AgCu2SbTe4 [C2/m] by DFT-HSE06 → theoretical band gap 0.0 eV
tungsten titanium carbide WTiC2 [Amm2] by AM05 (remark: doubtful: it includes the strain energy of another functional's geometry) → energy of formation -0.2 eV per atom